HSE06+D3 run on ordered Hg0.2Cd0.8S (R3m) finished: net moment = 0.00 μB/atom
r2SCAN run on Sr7Pd4 (C2/m) finished: net moment = 0.00 μB/atom
r2SCAN run on PbCd2O4 (Pbam) finished: net moment = 0.00 μB/atom
r2SCAN+rVV10 run on Sc3SiTe2 (P-3m1) finished: net moment = 0.00 μB/atom
r2SCAN run on Y2MoO6 (P212121) finished: net moment = 0.00 μB/atom
r2SCAN run on In8As7N (F-43m) finished: net moment = 0.00 μB/atom
r2SCAN+U run on ordered Zn2W0.875Mo0.125O4 (C2) finished: net moment = 0.00 μB/atom
PBEsol run on hexagonal NbSi2 finished: net moment = 0.00 μB/atom
r2SCAN run on CuSi23O48 (P1) (remark: the magnetic order is undecided) finished: net moment = 0.04 μB/atom
r2SCAN+rVV10 run on Ta2Nb5 (I4/mmm) finished: net moment = 0.00 μB/atom
r2SCAN+D4 run on Si4TeS3 (P-1) finished: net moment = 0.00 μB/atom
r2SCAN run on LaLuO2 (R-3m) finished: net moment = 0.00 μB/atom
r2SCAN+rVV10 run on Cs2GaF5 (P4/mmm) finished: net moment = 0.00 μB/atom
r2SCAN run on Li2Ag4In3 (C2/m) finished: net moment = 0.00 μB/atom
r2SCAN run on Dy2Co2In (Cmmm) (remark: 4f moments left out) finished: net moment = 0.00 μB/atom
r2SCAN run on Hf20Ag3PbSn12 (P-31m) finished: net moment = 0.00 μB/atom
r2SCAN run on Sr5SnNb36O96 (Pm) finished: net moment = 0.00 μB/atom
r2SCAN run on BaSrLaBiO6 (P-1) finished: net moment = 0.00 μB/atom
r2SCAN+U+rVV10 run on CaCuF4 (I4/mcm) finished: net moment = 0.00 μB/atom
r2SCAN+rVV10 run on CdClF (R-3m) finished: net moment = 0.00 μB/atom
r2SCAN+rVV10 run on YAgTe2 (C2/m) finished: net moment = 0.00 μB/atom
r2SCAN+U run on FeV2O6 (C2/c) finished: net moment = 0.00 μB/atom
r2SCAN+U run on Y7HgMn8Te8O48 (P1) (remark: the magnetic order is undecided) finished: net moment = 0.01 μB/atom
HSEsol run on Be7Cd8SnGe16P32 (I-4) finished: net moment = 0.00 μB/atom
HSE06 run on CsLiCdTe2 (I-4m2) finished: net moment = 0.00 μB/atom
r2SCAN run on NbGe (Cmcm) finished: net moment = 0.00 μB/atom
r2SCAN run on MgNbFe4 (F-43m) finished: net moment = 1.19 μB/atom
HSEsol run on ordered Hg0.125Cd0.875AlSbTe (P1) finished: net moment = 0.00 μB/atom
r2SCAN run on CaAg9Al2 (I41/amd) finished: net moment = 0.00 μB/atom
r2SCAN+rVV10 run on Y3H2 (P-3m1) finished: net moment = 0.00 μB/atom
r2SCAN+rVV10 run on Cu8Mg16In7WSe32 (P1) (remark: the magnetic order is undecided) finished: net moment = 0.00 μB/atom
HSE06 run on BeZnSn2As4 (I-42m) finished: net moment = 0.00 μB/atom